Calculated properties

Formula & Space group & System & Theory & Volume [Å³ per atom] \\
\hline
Ga6PAs4Sb & P3m1, #156 & - & HISS & 22.9 \\
NiCuIn4 intermetallic & P4/mmm, #123 & P = 6 GPa & DFT (LDA) & 18.1 \\
ordered Sc4ZrZn0.5Hg0.5 & I4/mmm, #139 & +2% strain applied along the [110] axis & HSE12s & 23.8 \\
sodium silver aluminum sulfide NaAgAl2S4 & I-4, #82 & (001) plane strained biaxially by +1% & hybrid DFT (HSE06) & 22.2 \\